1. fragmentation of a free IrCl molecule into atomic iridium and the Cl⁻ anion upon electron capture: PBE0-D3(BJ)//ωB97X-D3(BJ) (remark: not checked against measurements) reaction threshold energy from thermochemistry at 0 K -0.03 eV